Formula & Space group & System & Functional & Result \\
\hline
Ni$_3$Pd$_4$Co(11-20) & P3m1, trigonal & 5.3 Å thin film & PBEsol & average nearest-neighbor distance 2.438 angstrom; extent of the slab's atomic coordinates along the surface normal 4.132 angstrom; minimum atomic pair distance r$_{min}$ 2.287 angstrom \\
Y3IrNi2Al3 & P31m & neutral Al interstitial, 27-atom cell & HSE06 & near-Fermi-level density of states (DOS, window half-width ≈ 0.4 eV) 0.468 states/eV per atom \\
RhPt3 & Pm-3m & - & r2SCAN & near-Fermi-level density of states (DOS, window half-width ≈ 0.2 eV) 1.706 states/eV per atom; average electron speed at the Fermi level 3.584 10⁵ m/s \\
RhIr$_3$Ca$_2$ & R-3m, rhombohedral & - & PET-MAD-S 1.6 (machine-learned potential) & stiffness matrix element C44 60.02 GPa; highest phonon frequency at q = 0 for the cell used in the calculation 239.1 cm⁻¹; polycrystalline Poisson's ratio ν (Hill average) 0.323; longitudinal sound velocity v$_l$ (polycrystalline) 4.508 km s⁻¹; v$_t$ (polycrystal) 2.307 km s⁻¹; Debye temperature from elastic wave velocities 295.2 K \\